Simulation summary

Ho3AsS2 [Immm] | r2SCAN+rVV10 (remark: 4f levels left out) | theoretical energy gap: 0.00 eV
W2O3I4 [C2/m] | HSE06 hybrid DFT | theoretical energy gap: 0.00 eV
PmCl3 [P63/mmc] | HSE06 hybrid DFT (remark: 4f levels left out) | theoretical energy gap: 4.41 eV
Mg2Cd2TeSe3 [C2] | DD-r2SCANH with spin-orbit coupling | theoretical energy gap: 2.82 eV
TlBSe3 [Cc] | HSE06 hybrid DFT | theoretical energy gap: 1.66 eV
Y4C7 [P21/c] | HSE06 hybrid DFT | theoretical energy gap: 0.30 eV
Rb2Ba6Sb5HO [I4/mcm] | G0W0 with spin-orbit coupling | theoretical energy gap: 1.83 eV
ordered CaHg0.5Zn0.5Se2 [I-42m] | HSE06 hybrid DFT | theoretical energy gap: 2.01 eV
Tl2Mg3Cl8 [R-3m] | HSE06 hybrid DFT | theoretical energy gap: 4.94 eV
2H-LiNbSe2 | HSE06 hybrid DFT | theoretical energy gap: 1.01 eV
γ-Li3PS4 | HSE06 hybrid DFT | theoretical energy gap: 3.91 eV
SiO2 [C2/m] | r2SCAN+rVV10 | theoretical energy gap: 6.30 eV [experimental value: SiO2 (quartz, P3121): band gap 9.0 eV (approximate)]
LuBi2O4Cl [P4/mmm] | HSE06 hybrid DFT | theoretical energy gap: 2.48 eV
GdAg3Se3 [R-3] | HSE06 hybrid DFT | theoretical energy gap: 1.62 eV
Sc5Hf5Si6 [Amm2] | r2SCAN meta-GGA | theoretical energy gap: 0.00 eV
Li3Cu2Zn4 [P-3m1] | r2SCAN+rVV10 | theoretical energy gap: 0.00 eV